We ran r2SCAN meta-GGA on trigonal SnSi3 (No. 156) and found that its calculated band gap is 0.16 eV. We ran DFT (PBEsol) on monoclinic Pd3NiGe4 (No. 6) (P = 7.5 GPa) and found that its calculated band gap is 0.00 eV. We ran PBE+D3(BJ) on trigonal Au4Ga4SSe7 (No. 156) (P = 2 GPa) and found that its calculated band gap is 0.00 eV. We ran DFT (PBE) on Heusler Co2MnSb and found that its calculated band gap is 0.00 eV. When hexagonal BaVS3 (No. 194) (at the lattice parameters of BaZrS3) is calculated with HSE06+D3(BJ), the calculated band gap is 0.00 eV. We ran DFT-LDA on tetragonal Ag2PbSnTe4 (No. 82) and found that its calculated band gap is 0.00 eV. We ran PBEsol+U on tetragonal AgInCr2O8 (No. 82) (at the lattice parameters of AgInMo2O8) (remark: doubtful) and found that its calculated band gap is 0.43 eV. When trigonal MgCdSSe (No. 156) (-2.4% (10-10) biaxial strain, out-of-plane dimension fixed) is calculated with GW (G0W0 from PBE), the calculated band gap is 2.45 eV. We ran HSE06 hybrid DFT on a two-dimensional crystal of SnGeSe2 (uniaxially strained in-plane by +3.2%, normal to a shortest lattice vector, remaining dimensions unchanged) and found that its calculated band gap is 1.36 eV. We ran DFT (PBE) on cubic TlHg3 (No. 221) (at the lattice parameters of MgHg3) and found that its calculated band gap is 0.00 eV. When Hf3ZrO8 (Amm2) (+3% uniaxial strain along [001], other dimensions held) is calculated with DFT (PBEsol), the calculated band gap is 4.42 eV. When rhombohedral HgSiN2 (No. 160) is calculated with r2SCAN meta-GGA, the calculated band gap is 0.00 eV. When TiNb4Ru5 (P4/mmm) (+5.4% shear strain between [001] and [100]) is calculated with r2SCAN meta-GGA, the calculated band gap is 0.00 eV. When orthorhombic perovskite BaTiO3 is calculated with GW (G0W0 from PBE), the calculated band gap is 3.63 eV. In the lab, BaTiO3 (perovskite) shows a band gap of 3.2 eV (approximate, undoped). We ran PBE0@PBE on HfMoO5 (Pm) (+3% uniaxial strain along [100]) and found that its calculated band gap is 3.23 eV. When orthorhombic Pb3ZrTi2O9 (No. 65) is calculated with DFT-LDA, the calculated band gap is 1.94 eV.